First-principles data

## organosilicate glass (SiCOH) with one methyl group to each Si (modelled as Si22C22O33H66), reaction Si-O + HCl → Si-Cl + H-O of one molecule with one Si-O bond, at one 1.63 Å bond picked as typical, with the attacked Si bonded to 3 O and 1 C, and the leaving O to 2 Si at an angle of 145° to the bond
rev-vdW-DF2 on r2SCAN+rVV10 geometries results
remark: the same calculation in r2SCAN+rVV10 missed its lab check on reaction energies; the glass is a bond-switching model
reaction energy relative to the gas-phase molecule and the pristine glass (negative = exothermic): 0.10 eV

## detachment of the C(CHCH$_3$)CHCHCHCH ring from Mo(cyclo[C(CHCH$_3$)CHCHCHCH])* on Mo(110), with both the ring and Mo remaining adsorbed
rev-vdW-DF2 results
remark: this method puts whole depositions too far uphill
reaction energy with each species adsorbed separately: -0.04 eV

## monoclinic ZrO$_2$($\bar{1}$11), hydroxylated (4.5 bridging OH per nm²), reaction O-H* + Hf(NMe2)4 → O-Hf(NMe2)3* + HNMe2 (Hf(NMe2)4 = tetrakis(dimethylamido)hafnium) at a full inhibitor layer of butanethiol (bound by BuSH + OH* → C4H9S* + H2O; 3.0 per nm²), less one molecule per cell,, 1.33 nm² periodic slab model
r2SCAN+rVV10 results
remark: not checked against measurements; the separated products may be too high
E(separated products) − E(separated reactants): -0.88 eV

## dissociation of adsorbed Mo(NH)Cl into adsorbed Mo(NH) and Cl on Mo/N-terminated β-Mo$_2$N(001)
rev-vdW-DF2 results
remark: this method puts whole depositions too far uphill; the program warned about an electronic state
reaction energy with each species adsorbed separately: 0.87 eV

## SiH$_2$SiH$_2$* → 2 SiH$_2$* on Si-terminated Mo$_3$Si(110)
optB88-vdW//rev-vdW-DF2 results
remark: not checked against measurements
reaction energy with each species adsorbed separately: -0.23 eV

## TiN (100), bare, reaction [C2H6N]* + Mo(C6H6)2 → [C2H6N]Mo(C6H6)* + C6H6 at a full inhibitor layer of bis(dimethylamino)dimethylsilane (bound by SiMe2(NMe2)2 → SiC4H12N* + C2H6N*; 1.1 per nm²), 1.78 nm² periodic slab model
r2SCAN+rVV10 results
remark: not checked against measurements; a structure isn't fully relaxed; other bonds change too
E(separated products) − E(separated reactants): -0.37 eV

## a-HfO$_2$ slab with 6.7 surface OH per nm², reaction O-H* + Hf(NMe2)4 → O-Hf(NMe2)3* + HNMe2 (Hf(NMe2)4 = tetrakis(dimethylamido)hafnium) at a full inhibitor layer of bis(dimethylamino)dimethylsilane (bound by SiMe2(NMe2)2 + H* → SiC4H12N* + C2H7N; 1.7 per nm²), 1.19 nm² periodic slab model
optB88-vdW//r2SCAN+rVV10 results
remark: not checked against measurements; includes a rearrangement of the surface; one patch of a glass that a learned potential made
final-state energy with products adsorbed, relative to reactants at infinite separation: -1.29 eV
E(separated products) − E(separated reactants): -0.61 eV

## the reaction SiCl(CH3)2* → SiClCH3* + CH3* on Ir(111)
optB88-vdW//rev-vdW-DF2 results
remark: not checked against measurements
reaction energy with each species adsorbed separately: -0.23 eV

## reaction Ru(EtCp)* + O* → Ru* + cyclo[C(CH2CH3)(O)CHCHCHCH]* on Ru(10-15)
rev-vdW-DF2 results
remark: this method puts whole depositions too far uphill
reaction energy with each species adsorbed separately: 1.81 eV

## Co–CH$_2$CCH$_2$ bond cleavage in adsorbed Co(CH$_2$CCH$_2$), giving Co* + CH$_2$CCH$_2$*, on Co(0001)
r2SCAN+rVV10//rev-vdW-DF2 results
remark: this method puts whole depositions too far uphill; the program warned about an electronic state
reaction energy with each species adsorbed separately: 0.58 eV

## loss of one H atom from adsorbed CH$_3$CHC to the surface, forming CH$_2$CHC* and H*, on Si-terminated MoSi$_2$(112) in the tetragonal phase
rev-vdW-DF2 results
remark: not checked against measurements; the surface itself rearranges
reaction energy with each species adsorbed separately: -0.50 eV

## bare amorphous InGaZnO4, reaction HfCl3* → HfCl2* + Cl* (further dissociation; following HfCl4 → HfCl3* + Cl*; the grafted Hf is bonded to three O of the surface), 1.16 nm² cell
RPBE//r2SCAN+rVV10 results
remark: not checked against measurements; one patch of a glass that a learned potential made
reaction energy (to the product, at the best site found): -0.28 eV

## amorphous Si3N4 with 4.3 NH2 and 4.3 NH per nm², reaction N-H* + AlHMe2 → N-AlHMe* + CH4 (AlHMe2 = hydridodimethylaluminium), 1.16 nm² cell
HSE06-D3(BJ)//r2SCAN+rVV10 results
remark: not checked against measurements; its edge-sharing tetrahedra may be unusually reactive; one patch of a glass that a learned potential made; the slab has a lower form
final-state energy with products adsorbed, relative to reactants at infinite separation: -2.28 eV
E(separated products) − E(separated reactants): -2.07 eV
energy of desorption of the volatile product: 0.22 eV

## the reaction HI* → H* + I* on Ni-terminated δ-Ni2Si(100) (axes b < a < c)
RPBE//rev-vdW-DF2 results
remark: not checked against measurements
reaction energy with each species adsorbed separately: -1.36 eV

## reaction EtCpH* → (EtCp)* + H* on Si-terminated NiSi2(111), EtCpH: 1-ethylcyclopentadiene
r2SCAN+rVV10//rev-vdW-DF2 results
remark: not checked against measurements
reaction energy with each species adsorbed separately: 0.17 eV

## cyclo[C(CCH$_3$)CHCHCHCH]* → cyclo[C(CCH$_3$)CCHCHCH]* + H* on the Si-terminated (111) surface of CoSi$_2$
rev-vdW-DF2 results
remark: not checked against measurements
reaction energy with each species adsorbed separately: -0.10 eV